{"compound": "initially clean Cu(110) surface with Cl at a coverage of 5.6 × 10¹⁴ cm⁻²", "system": "recoil ejection of Cl from the surface, T = 0 K, cell area A = 0.72 nm², E_recoil = 4.052 eV, outward and ⊥ surface, outermost Cl bound to 2 substrate Cu atoms, single trajectory", "method": "r2SCAN molecular dynamics", "change in potential energy ΔU at t = 13.05 fs [eV]": 0.88, "change in potential energy ΔU at t = 24.71 fs [eV]": 1.79, "change in potential energy ΔU at t = 42.17 fs [eV]": 2.63, "change in potential energy ΔU at t = 64.97 fs [eV]": 3.18, "change in potential energy ΔU at t = 87.19 fs [eV]": 3.34}
{"compound": "a-SiO₂ surface with 4.1 Si-CH₃ moieties per nm²", "system": "one impact of a neutral 25 eV Xe atom, normal incidence (θ = 0°), target point 0.1 Å from the highest Si atom, passing 1.28 Å from H 1.7 Å above the top and 1.40 Å from C 0.8 Å above the top, slab held at 0 K, depth below the uppermost host atom (negative values above it)", "method": "r2SCAN molecular dynamics", "remark": "the total energy wasn't well conserved; one trajectory, not a mean; a learned potential made the glass", "change in potential energy ΔU at t = 479.1 fs [eV]": 5.76, "change in potential energy ΔU at t = 519.6 fs [eV]": 5.25}